rev-vdW-DF2 predicts that Ni on the Ga site (Ni_Ga) in beta-gallium(II) selenide (1 out of 16) (remark: doubtful: the moment doesn't fit the electron count, so bands are partly filled on this k-mesh) has a total magnetization of the cell of 0.713 Bohr magnetons and a largest atomic spin magnetic moment of 0.454 Bohr magnetons. DFT-r2SCAN predicts that In on the Sn site (In_Sn) in VPd₉Sn₂ [P4/mmm, tetragonal] (1 out of 4) (remark: doubtful) has a total magnetization of the cell of 2.424 Bohr magnetons. DFT (LDA) predicts that neutral As on the Ga site (As_Ga) (site 4 of 4) in InGa₄NAs₄ [Cm, monoclinic] (30-atom host supercell) (remark: doubtful: the k-mesh, or the interpolation on it, may be too coarse) has a total magnetization of the cell of 0.145 Bohr magnetons and a largest atomic spin magnetic moment of 0.017 Bohr magnetons. DFT-r2SCAN gives a neutral N vacancy (V_N) (site 6 of 8) in InAl₃N₄ [Pm, monoclinic] (32-atom host supercell) (remark: doubtful: the moment doesn't fit the electron count, so bands are partly filled on this k-mesh) a total magnetization of the cell of 0.704 Bohr magnetons and a largest atomic spin magnetic moment of 0.039 Bohr magnetons. DFT-r2SCAN gives the neutral Ta self-interstitial (Taᵢ) in Cu₃TaS₃Te [R3m, rhombohedral] (32-atom host supercell) a total magnetization of the cell of 1 Bohr magnetons and a largest atomic spin magnetic moment of 0.361 Bohr magnetons. DFT-r2SCAN gives Ni on the Cr site (Ni_Cr) in NaCrSe₂ [P3̄m1, trigonal] (1 out of 9) a total magnetization of the cell of 25 Bohr magnetons and a largest atomic spin magnetic moment of 3.076 Bohr magnetons. vdW-DF2 predicts that In on the Sn site (In_Sn) (site 2 of 2) in SrCa₃Sn₄O₁₂ [Pm, monoclinic] (1 out of 8) has a total magnetization of the cell of 0.940 Bohr magnetons and a largest atomic spin magnetic moment of 0.119 Bohr magnetons. DFT-PBEsol gives a neutral C-on-Cd antisite in CdCoC2O6 [R-3] (40-atom cell) a total magnetization of the cell of 12 Bohr magnetons and a largest atomic spin magnetic moment of 2.536 Bohr magnetons. r²SCAN+D4 gives a neutral Li-on-Hg antisite in Li2HgBr4 [I-42m] (35-atom cell) a total magnetization of the cell of 1 Bohr magnetons and a largest atomic spin magnetic moment of 0.119 Bohr magnetons. mTASK predicts that a neutral Hg vacancy (V_Hg) in SrHgO₂ [R3̄m, rhombohedral] (28-atom host supercell) has a total magnetization of the cell of 2 Bohr magnetons and a largest atomic spin magnetic moment of 0.772 Bohr magnetons. DFT-r2SCAN predicts that Se substituting for O in Sr4NiO6 [R-3c] (8.33% Se) (remark: doubtful: the moment doesn't fit the electron count, so bands are partly filled on this k-mesh) has a total magnetization of the cell of 0.667 Bohr magnetons and a largest atomic spin magnetic moment of 0.406 Bohr magnetons. optB86b-vdW gives Ir substituting for Ge in Ge2As2Te5 [P-3m1] (1 in 8) (remark: doubtful) a total magnetization of the cell of 0.491 Bohr magnetons and a largest atomic spin magnetic moment of 0.072 Bohr magnetons. HSE12 gives Fe on the Ni site (Fe_Ni) in BaNiGa₂ [Cmcm, orthorhombic] (1 out of 8) (remark: doubtful) a total magnetization of the cell of 2.541 Bohr magnetons. DFT-r2SCAN predicts that Ga on the Sn site (Ga_Sn) in Sn₆SiO₈ [I4̄m2, tetragonal] (1 out of 12) has a total magnetization of the cell of 1 Bohr magnetons and a largest atomic spin magnetic moment of 0.149 Bohr magnetons. r²SCAN0 predicts that a neutral H interstitial in Zn8SeTe7 [P3m1] (48-atom cell) (remark: doubtful) has a total magnetization of the cell of 0.000 Bohr magnetons and a largest atomic spin magnetic moment of 0.033 Bohr magnetons. PBEsol+SOC gives a neutral Mn vacancy (V_Mn) (site 2 of 2) in LiMnPO₅ [P1̄, triclinic] (32-atom host supercell) (remark: doubtful: the moment doesn't fit the electron count, so bands are partly filled on this k-mesh) a total magnetization of the cell of 0.724 Bohr magnetons, a largest atomic spin magnetic moment of 2.406 Bohr magnetons and a highest atom-resolved orbital moment mL in absolute value of 0.025 Bohr magnetons. DFT-r2SCAN gives a neutral O vacancy (V_O) (site 2 of 3) in Mn₄SnO₈ [C2/m, monoclinic] (26-atom host supercell) (remark: not the ground state) a total magnetization of the cell of 34 Bohr magnetons and a largest atomic spin magnetic moment of 4.244 Bohr magnetons. r²SCAN+rVV10 predicts that Ir on the Ag site (Ir_Ag) in chalcopyrite silver gallium diselenide (1 out of 8) (remark: doubtful: the moment doesn't fit the electron count, so bands are partly filled on this k-mesh) has a total magnetization of the cell of 1.292 Bohr magnetons and a largest atomic spin magnetic moment of 0.706 Bohr magnetons. DFT-PBEsol predicts that Ca on the Rb site (Ca_Rb) in RbKAuSb [P2₁/m, monoclinic] (1 out of 8) (remark: doubtful) has a total magnetization of the cell of 0.193 Bohr magnetons and a largest atomic spin magnetic moment of 0.013 Bohr magnetons. r²SCAN+D3(BJ) predicts that Te on the Br site (Te_Br) in a sheet of Sc₂O₂ClBr (1 out of 4) has a total magnetization of the cell of 1 Bohr magnetons and a largest atomic spin magnetic moment of 0.591 Bohr magnetons. DFT-r2SCAN predicts that Si substituting for N in Sr3NBi [Pm-3m] (1 in 7) (remark: doubtful) has a total magnetization of the cell of 0.185 Bohr magnetons and a largest atomic spin magnetic moment of 0.069 Bohr magnetons. LC-ωPBE predicts that Pb on the Na site (Pb_Na) in sodium metathioborate [R3̄c, rhombohedral] (8.33% Pb doping) has a total magnetization of the cell of 1 Bohr magnetons and a largest atomic spin magnetic moment of 0.171 Bohr magnetons. SCAN+rVV10 predicts that a neutral N vacancy in CsCdN3O6 [R3] (33-atom cell) has a total magnetization of the cell of 1 Bohr magnetons and a largest atomic spin magnetic moment of 0.443 Bohr magnetons. HISS gives a neutral Cu vacancy (V_Cu) (site 2 of 3) in Na₈Cu₅O₁₀ [Cm, monoclinic] (46-atom host supercell) a total magnetization of the cell of 3 Bohr magnetons and a largest atomic spin magnetic moment of 0.720 Bohr magnetons.